First-principles data

diffusion of the O interstitial or interstitialcy along the (11-21) twin boundary in WC-type TaN | RPBE (remark: not checked against measurements) | segregation energy of the defect from the TaN lattice interior (negative = trapped at the boundary): -1.34 eV